Computed values

vdW-DF-cx predicts that ordered Cd0.5Zn0.5Se [R3m] (+1% (0001) biaxial strain) has a lowest q = 0 optical phonon frequency ν_opt (minus sign if imaginary) of 37.32 cm^-1.
SevenNet-l3i5 (machine-learned potential) gives TiGe2S2O4 [P1] a lowest q = 0 optical phonon frequency ν_opt (minus sign if imaginary) of 67.82 cm^-1.
GGA-PBEsol predicts that CaPbF4 [R-3m] (+2% biaxial strain in the (0001) plane, other dimensions held) has a lowest q = 0 optical phonon frequency ν_opt (minus sign if imaginary) of 79.98 cm^-1, an average electronic part of the relative permittivity of 2.857, a static refractive index n(0) averaged over directions of 1.690 and an extraordinary minus ordinary refractive index of -0.003.
PET-OMat-S (machine-learned potential) predicts that RuNi3Si8 [Cmmm] has a lowest q = 0 optical phonon frequency ν_opt (minus sign if imaginary) of 84.41 cm^-1.
PET-OMat-S (machine-learned potential) predicts that a two-dimensional structure of AlCl3 has a lowest q = 0 optical phonon frequency ν_opt (minus sign if imaginary) of 106.2 cm^-1.
MS2 predicts that a two-dimensional structure of WS2 (under an in-plane biaxial strain of +3%) has a lowest q = 0 optical phonon frequency ν_opt (minus sign if imaginary) of 293.6 cm^-1.
GGA-PBE predicts that WSiC2 [P63mc] has a lowest q = 0 optical phonon frequency ν_opt (minus sign if imaginary) of 60.05 cm^-1.
SevenNet-0 (machine-learned potential) gives BiGaO3 [P63/mmc] a lowest q = 0 optical phonon frequency ν_opt (minus sign if imaginary) of 52.02 cm^-1.
MACE-MPA-0 (machine-learned potential) gives CoVAs2 [Pmn21] a lowest q = 0 optical phonon frequency ν_opt (minus sign if imaginary) of 104.3 cm^-1.
SevenNet-l3i5 (machine-learned potential) predicts that PbSrHf2O6 [P-6m2] has a lowest q = 0 optical phonon frequency ν_opt (minus sign if imaginary) of -175.6 cm^-1.
r²SCAN gives Na2Be2O3 [P21/c] (+1.12% shear strain between [001] and [010]) a lowest q = 0 optical phonon frequency ν_opt (minus sign if imaginary) of 97.94 cm^-1.
GFN1-xTB (tight binding) gives ordered Sn0.125Ge0.125Si0.75 [R3m] (+2.4% (0001) biaxial strain) a lowest q = 0 optical phonon frequency ν_opt (minus sign if imaginary) of 68.96 cm^-1.